First-principles data

Formula & Method & Result \\
\hline
gas-phase ligand-exchange reaction IrF$_6$ + SiH$_2$I$_2$ → IrF$_5$I + SiH$_2$FI & ωB97X-D3(BJ) & transition-state entropy at 298 K and 1 bar (relative to the separated reactants, quartet path, step 2 of 2) -129.5 J/(mol K); zero-point contribution to the transition-state enthalpy (relative to the separated reactants, quartet path, step 2 of 2) -0.1 kJ/mol \\
gas-phase ligand-exchange reaction HfF$_4$ + SiH$_2$Cl$_2$ → HfHF$_3$ + SiHCl$_2$F & ωB97X-D3(BJ) & singlet TS entropy with respect to the isolated reactants (step 1 of 2, 298 K, 1 bar) -168.1 J/(mol K); ΔZPE‡ relative to separated reactants (singlet path, step 1 of 2) 4.8 kJ/mol \\